cleavage of the SiH₂(OCH₂CF₃)–H bond in gas-phase SiH₃(OCH₂CF₃) | r2SCAN-D4//ωB97X-D3(BJ) (remark: not checked against measurements) | bond strength (BDE, 0 K): 3.73 eV
AlClF adsorbate on the Al/Ni-terminated NiAl(110) facet | rev-vdW-DF2 | closest Al(ads)–Ni(surf) contact: 2.42 Å | shortest Al(adsorbate)–Al(surface) bond length: 2.73 Å | closest F(ads)–Al(surf) contact: 1.95 Å | intramolecular Al–Cl bond length of the adsorbed species: 2.10 Å | intramolecular Al–F bond length of the adsorbed species: 1.80 Å
2L MoS₂ (3R, AbA/BcB), under +2% biaxial strain, stacking listed bottom to top, anions in uppercase | rev-vdW-DF2 (remark: not checked against measurements) | change in electrostatic potential from the bottom vacuum to the top vacuum: -69.3 mV | interlayer C-mode frequency (rigid-layer approximation): 23.2 cm-1 | interlayer breathing mode frequency in the rigid-layer approximation: 37.8 cm-1 | VB1–VB2 splitting at K: 75 meV | avg. ESP at upper-layer atoms minus avg. ESP at lower-layer atoms: -68.0 mV
[FeBr(H₂O)₅]2+ (solvent: water), oct., spin mult. 6 | ωB97M-V/SMD//B3LYP-D4 with 12 explicit outer waters | total charge on the outer waters from IAO population analysis: 0.83 e
O adatom on a bare Ru(101̄0) slab, adsorbate surface density 1.09 × 10¹⁸ m⁻² | rev-vdW-DF2 (remark: the same calculation in r2SCAN+rVV10 missed its lab check) | adsorption energy, defined as E(adsorbate/surface) − E(surface) − E(free adsorbate): -5.96 eV | E(adsorbate/surface) − E(surface) − ½E(O₂): -2.88 eV
MoP (P6̄m2, #187), suspended 0.76 nm diameter [0001]-oriented nanowire, 10-atom Mo₅P₅ repeat unit, axial transport at 300 K | RPBE on rescaled r2SCAN geometries (remark: not checked against measurements; functionals differ widely on its moments) | ballistic conductance Gb: 3.51 G₀ | specific ballistic conductance Gb/A: 0.593 ×10¹⁵ S/m² | area-normalized ballistic conductance relative to bulk: 0.805 | electrical conductivity normalized to the bulk value for the same constant relaxation time: 0.551 | G↑/(G↑ + G↓) in the ballistic limit (↑ = majority spin): 54 %
In-Ga-Zn oxide (amorphous, 2:1:1 metal atomic ratio), O atom (bonded to 2 In and 1 Zn; 2.91 Å from the defect) at an O vacancy (charge 0; the missing O was bonded to 2 In and 2 Zn; nearest metals In at 1.3 Å, In at 1.8 Å, Zn at 2.3 Å, Zn at 2.7 Å and Ga at 3.5 Å) | r2SCAN (remark: not checked against measurements; a learned potential made the glass; includes a lasting rearrangement of the glass; with the core hole its sign may differ) | ΔEB(O 1s, initial state) with respect to the pristine-film O average: -0.13 eV | initial-state ΔBE(O 1s) vs. the same atom without the defect: 0.38 eV
Ni₂Si (Pnma, #62), Si-site Ti (Ti_Si) | RPBE + defect scattering theory (remark: not checked against measurements) | Tr(Δρ0)/(3c) (c → 0): 20.1 μΩ cm per at.%